| crystal | symmetry | system | theory | remark | result | measured |
|---|---|---|---|---|---|---|
| Co<sub>4</sub>NiAl<sub>5</sub> | P4/mmm | - | r²SCAN | - | density of states within about 0.2 eV of the Fermi energy 0.505 states/eV per atom | - |
| Nb<sub>3</sub>Ru<sub>4</sub>In | R-3m | - | r2SCAN+D3(BJ)-ATM | - | density of states within about 0.2 eV of the Fermi energy 0.981 states/eV per atom | - |
| PtCuGaCd | F-43m | - | mBEEF | - | density of states within about 0.2 eV of the Fermi energy 0.282 states/eV per atom; average Fermi velocity 11.49 10⁵ m/s | - |
| V<sub>3</sub>GeSi<sub>5</sub> | I4mm | - | GGA-PBEsol | - | density of states within about 0.2 eV of the Fermi energy 0.407 states/eV per atom | - |
| CdCu2O3 | Cmmm | - | r²SCAN | - | density of states within about 0.2 eV of the Fermi energy 0.312 states/eV per atom | - |
| Zr3MnAl3Si2 | P-62m | - | BLYP | - | density of states within about 0.2 eV of the Fermi energy 0.482 states/eV per atom | - |
| Mn<sub>3</sub>Ga | P6<sub>3</sub>/mmc | - | DFT-LDA | not the ground state | density of states within about 0.2 eV of the Fermi energy 1.458 states/eV per atom; spin polarization near the Fermi level 44.26 %; largest single-site spin moment (m<sub>max</sub>) 0.762 μB; magnetocrystalline anisotropy energy E<sub>MCA</sub> (positive favors an easy axis) -0.165 meV/atom; K<sub>u</sub> -2.398 MJ/m³; orbital magnetic moment of the most magnetic element 0.006 μB | Mn3Ga (D0_22, I4/mmm): ordered moment 3.29 μB (for Mn, 2b site, total magnitude, tilted 21 deg from c-axis, neutron diffraction), magnetic anisotropy constant 1 MJ/m³ (298 K) |
| PdNiIn<sub>2</sub>Bi | P3m1 | +2.25% biaxial strain in the (10-10) plane, other dimensions held | r²SCAN | - | density of states within about 0.2 eV of the Fermi energy 0.497 states/eV per atom; mean biaxial stress (tension positive) 3.463 GPa | - |